Calculated properties

Calculations on Mo4O16Sm2Sr in C2/c, #15 with HSE yield a theoretical density of 5.28 g/cm³.
Calculations on a Ni substitutional on In (Ni_In) in β-indium(II) selenide with the study of a defect (r2SCAN+rVV10, along one configuration coordinate) yield a defect emission linewidth (FWHM) at T = 300 K of 0.34 eV and a Huang–Rhys parameter S of the defect center of 22.9.
With r²SCAN, we obtain for InNY3 (100) in Pm-3m, #221 a r2SCAN molecular adsorption energy of H2 of -0.29 eV.
Calculations on LaSc3Te6 (30-1) in P21/m, #11 with HSE06, as a correction to r2SCAN+rVV10 yield an ionization potential from the HSE06 hybrid functional of 5.37 eV and a HSE06 electron affinity of the most stable surface of 4.89 eV.
Calculations on LiCu7Ge8O8N8 in Cm with r2SCANh yield a theoretical band gap including spin-orbit coupling of 2.18 eV, a theoretical density of 5.14 g/cm³ and a decomposition energy ΔEd (compound minus competing phases) of 103 meV atom⁻¹.
With r2SCAN+rVV10, we obtain for In2Te4V in P-3m1, #164 a ΔHf of -0.5 eV atom⁻¹.
Calculations on GaNiTi in P-62m, #189 with r²SCAN yield a theoretical density of 7.18 g/cm³, a decomposition energy ΔEd (compound minus competing phases) of -35 meV atom⁻¹, an atomization energy per atom of 4.64 eV atom⁻¹ and a Fermi-level density of states of 0.54 per eV per atom.
Calculations on Ba2LaNbO6 in C2/m, #12 with r²SCAN yield a bulk modulus B0 of 130 GPa.
With r²SCAN, we obtain for Al2GdSi2 (10-13) in P-3m1, #164 a surface energy per unit area of 0.9 J/m^2.
Calculations on Lu2MoO6 in C2/c, #15 with HSE yield a theoretical E_gap of 3.5 eV.
With HSE, we obtain for BaSr3Zr4O12 in Pm a theoretical E_gap of 5.2 eV.
With the study of adsorption in HSE06+D4 (starting from r2SCAN's structures), we obtain for the (010) surface of Cd2SnSiN4 in Pmn21 a CO adsorption energy (HSE06+D4) of -0.85 eV.
Calculations on O24Pb7Ti8Zn in Pm, #6 with B3LYP yield a theoretical density of 6.68 g/cm³ and a decomposition energy ΔEd (compound minus competing phases) of 39 meV atom⁻¹.
With r²SCAN, we obtain for AuC2Hf4N in R-3m, #166 a ΔHf of -1.2 eV atom⁻¹.
Calculations on Au4GeMg5 in C2/m, #12 with r²SCAN yield a bulk modulus B0 of 85 GPa.
Calculations on a Be substitutional on Al (Be_Al) in orthorhombic potassium metaaluminate with the study of a defect (r2SCAN, along one configuration coordinate) yield a Huang–Rhys parameter S of the defect center of 16.6 and an acceptor-related photoluminescence bandwidth (room temperature) of 0.76 eV.
With r²SCAN, we obtain for Gd5Pd2Sb in I4/mcm, #140 an average energy of a set of vacancies of 0.95 eV.
With HSE, we obtain for Cu2Mn3O8 in C2/m, #12 a theoretical E_gap of 2.5 eV.
With an estimate of Eu²⁺'s light (r2SCAN+U ΔSCF and a learned potential's force constants, scaled to measurement), we obtain for AlCa3N3 in P21/c, #14 an estimated energy of the Eu(II) 5d → 4f emission transition of 1.30 eV.
Calculations on AuBr3K in Pm-3m, #221 with r²SCAN yield an atomic volume of 31 Å³/atom.
With G0W0@r2SCAN, we obtain for Ga2SiTe in I-42d, #122 (start: r²SCAN) a minimum direct G0W0 band gap (r2SCAN starting point) of 1.68 eV and an Eg,dir − Eg (G0W0 on r2SCAN) of 0.12 eV.
With r2SCAN+rVV10, we obtain for M'-type thulium orthotantalate a ΔHf of -3.7 eV atom⁻¹.
Calculations on K2Dy4Cu4Se9 in C2/m with r²SCAN yield a shear modulus of 30 GPa and an elastic modulus (E) of 76 GPa.
With r2SCAN0, we obtain for Ba24O32Sr7Zn in R3m, #160 an atomic volume of 20 Å³/atom.
Calculations on Cu3Dy4Sb8 in I-42m, #121 with r²SCAN yield a ΔHf of -0.7 eV atom⁻¹.
Calculations on Au2O in Pn-3m (no spin) with HSE yield a ΔHf of 0.2 eV atom⁻¹.
With r2SCANh, we obtain for Ca15Ge16O48Sn in Cm, #8 a theoretical band gap including spin-orbit coupling of 1.93 eV, a theoretical density of 5.34 g/cm³ and a decomposition energy ΔEd (compound minus competing phases) of 89 meV atom⁻¹.
Calculations on a F interstitial defect (F_i) in bixbyite diindium trioxide in Ia-3, #206 with r²SCAN (remark: may include the filling of a band) yield a binding energy of a single interstitial F atom of 0.34 eV.
With r²SCAN, we obtain for Au2BaPd3 in P6/mmm, #191 (remark: −0.77 eV and −0.47 eV on other faces) an adsorption energy E_ads of H at the r2SCAN level of -0.75 eV.
With r2SCAN+rVV10, we obtain for BaO3Sr2 in Immm, #71 a bulk modulus B0 of 89 GPa.
Calculations on Ti3S in Cmcm with r²SCAN yield a shear modulus of 80 GPa and an elastic modulus (E) of 203 GPa.
Calculations on In2Mg3S6 in C2, #5 with DD-r2SCANH with spin-orbit coupling yield a bandgap difference (lowest direct − fundamental, DD-r2SCANH) of 0.39 eV.